Computed values

Within HSE06, C14H10MnN6Ni (space group #12) is found to have a theoretical monolayer bandgap Eg of 3.48 eV.
CrI3 (space group C2/m) was studied in HSE06, where its theoretical monolayer bandgap Eg equals 2.00 eV.
Sb2P4O13 (space group #15) was studied in HSE06, where its theoretical monolayer bandgap Eg equals 6.23 eV.
Within HSE06, TaIrSe4 (space group #8) is found to have a theoretical monolayer bandgap Eg of 1.08 eV.
Within r2SCAN+U+rVV10, V3TeI4Br3 (space group #1) is found to have a theoretical monolayer bandgap Eg of 0.66 eV, a theoretical smallest vertical gap between same-spin bands of the free-standing layer of 0.77 eV and a theoretical monolayer bandgap with SOC of 0.46 eV.
AgAsSe3F6 (space group #12) was studied in HSE06, where its theoretical monolayer bandgap Eg equals 2.74 eV.
Within r2SCAN+rVV10, SrPb2As2 (space group R-3m) is found to have a theoretical monolayer bandgap Eg of 1.07 eV and a theoretical monolayer bandgap with SOC of 0.79 eV.
Within r2SCAN+rVV10, CoNbTe2 (space group #14) is found to have a theoretical monolayer bandgap Eg of 0.00 eV.
Within r2SCAN+rVV10, NiAsTe4 (space group #10) is found to have a theoretical monolayer bandgap Eg of 0.00 eV.
Within HSE06, nickel iodide (space group #166) is found to have a theoretical monolayer bandgap Eg of 2.39 eV.
PtS2 (space group P-3m1) was studied in r2SCAN+rVV10, where its theoretical monolayer bandgap Eg equals 2.06 eV, its theoretical monolayer direct band gap equals 2.19 eV and its theoretical monolayer bandgap with SOC equals 2.01 eV.
Within r2SCAN+rVV10, Ca2SeBr2 (space group #164) is found to have a theoretical monolayer bandgap Eg of 3.73 eV and a theoretical monolayer direct band gap of 4.34 eV.
Within HSE06, C16H20Mo6N6O22Zn (space group #2) is found to have a theoretical monolayer bandgap Eg of 3.80 eV.
Within r2SCAN+rVV10, NiHfTe2 (space group #64) is found to have a theoretical monolayer bandgap Eg of 0.00 eV.
Within HSE06, Li2B2O4(OH)4 (space group #14) is found to have a theoretical monolayer bandgap Eg of 6.08 eV.
Within HSE06, NaPbBiO3 (space group P21/m) is found to have a theoretical monolayer bandgap Eg of 3.49 eV.
C14H12F2MgO6 (space group #14) was studied in HSE06, where its theoretical monolayer bandgap Eg equals 4.74 eV.
C6H6CoNO3P (space group #2) was studied in HSE06, where its theoretical monolayer bandgap Eg equals 3.82 eV.
Within r2SCAN+rVV10, NiCoTe2 (space group #72) is found to have a theoretical monolayer bandgap Eg of 0.00 eV.
PbSnBrCl3 (space group #63) was studied in HSE06, where its theoretical monolayer bandgap Eg equals 3.11 eV.
Within HSE06, LiWCl6 (space group #1) is found to have a theoretical monolayer bandgap Eg of 1.37 eV.
Mn3FeCl8 (space group #12) was studied in HSE06, where its theoretical monolayer bandgap Eg equals 3.63 eV.
C7H8KNO3 (space group P21/c) was studied in r2SCAN+rVV10, where its theoretical monolayer bandgap Eg equals 3.56 eV.
Within HSE06, LiGa(NH2)4 (space group P21/c) is found to have a theoretical monolayer bandgap Eg of 4.53 eV.